DFT (PBEsol) gives Hf incorporated on the Ca sublattice in La₅Ca in P4/mmm, no. 123 (1 in 4) a density of electronic states g(E) within roughly 0.4 eV on either side of the Fermi level of 1.490 states/eV per atom. r2SCAN meta-GGA predicts that Au incorporated on the Ir sublattice in Ir₂MnTa in P4/mmm, no. 123 (1 in 16) has a density of electronic states g(E) within roughly 0.4 eV on either side of the Fermi level of 0.560 states/eV per atom, a spin polarization near the Fermi level of -30.05 %, a M_tot per cell of 28.12 Bohr magnetons and a largest local spin magnetic moment μ_spin of 3.696 Bohr magnetons. vdW-DF gives Ge incorporated on the W sublattice in D019 Ir₃W (1 in 6) a density of electronic states g(E) within roughly 0.4 eV on either side of the Fermi level of 0.517 states/eV per atom. r2SCAN meta-GGA predicts that Bi incorporated on the Cu sublattice in ZnCuO₂ in P3m1, no. 156 (25% Bi) has a density of electronic states g(E) within roughly 0.4 eV on either side of the Fermi level of 0.508 states/eV per atom. HSE06 hybrid DFT gives O incorporated on the N sublattice (site 2 of 3) in TiZr₂Hf₃N₆ in P3̄m1, no. 164 (1 in 24) a density of electronic states g(E) within roughly 0.4 eV on either side of the Fermi level of 0.268 states/eV per atom. DFT-LDA gives SmCsS₂ in P6₃/mmc, no. 194 a density of electronic states g(E) within roughly 0.4 eV on either side of the Fermi level of 1.188 states/eV per atom, a spin polarization near the Fermi level of 83.68 % and a largest local spin magnetic moment μ_spin of 5.611 Bohr magnetons. DFT (PBEsol) predicts that a neutral Si vacancy (site 2 of 4) in Co3Ni3Si4 in Pmm2 (30-atom cell) has a density of electronic states g(E) within roughly 0.4 eV on either side of the Fermi level of 0.822 states/eV per atom, a spin polarization near the Fermi level of -24.14 %, a M_tot per cell of 5.561 Bohr magnetons and a largest local spin magnetic moment μ_spin of 0.761 Bohr magnetons. MS0 predicts that Al₆CoRh₂Ru₃ in Immm, no. 71 has a density of electronic states g(E) within roughly 0.4 eV on either side of the Fermi level of 0.299 states/eV per atom. r2SCAN meta-GGA gives I substituting for Te in Te in Pm-3m (1 in 64) a density of electronic states g(E) within roughly 0.4 eV on either side of the Fermi level of 0.569 states/eV per atom. rVV10 predicts that Pb incorporated on the vanadium sublattice (6-fold site) in V₃B₂ in P4/mbm, no. 127 (1 in 18) has a density of electronic states g(E) within roughly 0.4 eV on either side of the Fermi level of 0.451 states/eV per atom. HSE06 hybrid DFT predicts that Sr2FePbO6 in P21/c (remark: not the ground state) has a density of electronic states g(E) within roughly 0.4 eV on either side of the Fermi level of 0.018 states/eV per atom and a largest local spin magnetic moment μ_spin of 3.498 Bohr magnetons. OFR2 predicts that a neutral Pt-site vacancy in AlPtMo₅Ti in Pmm2, no. 25 (32-atom cell) has a density of electronic states g(E) within roughly 0.4 eV on either side of the Fermi level of 0.942 states/eV per atom. r2SCAN meta-GGA gives Cd substituting for Au in RhNiAuIn in F-43m (1 in 8) a density of electronic states g(E) within roughly 0.4 eV on either side of the Fermi level of 0.528 states/eV per atom. DFT (PBEsol) gives Si incorporated on the In sublattice in InB₄P₅ in Imm2, no. 44 (1 in 5) (remark: doubtful: it relaxed to a cell whose proportions differ from the given one's by over 8%) a density of electronic states g(E) within roughly 0.4 eV on either side of the Fermi level of 0.110 states/eV per atom. v2-sregTM gives Ta substituting for Co in Heusler TiCo2Al in Fm-3m (1 in 16) a density of electronic states g(E) within roughly 0.4 eV on either side of the Fermi level of 0.470 states/eV per atom, a spin polarization near the Fermi level of 40.87 %, a M_tot per cell of 9.936 Bohr magnetons and a largest local spin magnetic moment μ_spin of 0.935 Bohr magnetons. r2SCAN meta-GGA gives Au incorporated on the Pd sublattice in Ni₃PdGeSi in P3m1, no. 156 (1 in 6) a density of electronic states g(E) within roughly 0.4 eV on either side of the Fermi level of 0.475 states/eV per atom.